Calculated properties

Within PBE, O_{N} (site 3 of 4) in monoclinic Hf5Zr2N7 (C2/m) (doped with 14.3% oxygen) is found to have a lattice constant a of 14.05 Å, a lattice constant b of 3.216 Å, a lattice constant c of 7.906 Å, a mean distance from the doped site to its 6 nearest neighbours of 2.348 Å and a change in volume per atom of 0.288 %.
Within PBEsol, monoclinic ordered In0.75Ga0.25As (Cm) is found to have a lattice constant a of 14.03 Å, a lattice constant b of 4.226 Å, a lattice constant c of 7.333 Å, a density of 5.538 g/cm³, a mean distance to the nearest neighbour of 2.543 Å and a β of the conventional cell of 99.96 °.
trigonal ZnSiN2 (P3m1) was studied in PBEsol, where its lattice constant a equals 3.041 Å, its lattice constant c equals 5.206 Å, its density equals 4.839 g/cm³, its mean distance to the nearest neighbour equals 1.779 Å and its shortest distance between two atoms equals 1.653 Å.
Within PBEsol, Au3Cd2 (C2/m) is found to have a lattice constant a of 9.143 Å, a lattice constant b of 4.147 Å, a lattice constant c of 6.490 Å, a density of 15.11 g/cm³, a mean distance to the nearest neighbour of 2.879 Å and a β of the conventional cell of 133.2 °.
Ga_{Si} (site 3 of 3) in orthorhombic Si5C3Ge2 (Imm2) (doped with 20% gallium) was studied in PBEsol, where its lattice constant a equals 3.206 Å, its lattice constant b equals 17.14 Å, its lattice constant c equals 5.112 Å, its mean distance from the doped site to its 2 nearest neighbours equals 2.022 Å and its change in volume per atom equals 1.645 %.
Within PBEsol, B20 RuGe (P213) is found to have a lattice constant a of 4.828 Å, a density of 10.25 g/cm³, a mean distance to the nearest neighbour of 2.446 Å and a shortest distance between two atoms of 2.446 Å. Measurements on it find a = 4.85 Å (cubic).
A (010) surface slab of MgZn2S3 (parent-cubic {110} orientation, with a thickness of about 12 Å) was studied in LDA, where its lattice constant a equals 6.592 Å, its lattice constant b equals 6.606 Å, its mean distance to the nearest neighbour equals 2.287 Å and its height between the outermost atoms equals 9.924 Å.
rutile SnO2 (ε_biaxial = +3%, strain plane (001)) was studied in PBE, where its lattice constant a equals 4.965 Å and its lattice constant c equals 3.171 Å. In experiments on unstrained SnO2 (rutile, P42/mnm), a = 4.737, c = 3.186 Å (298 K).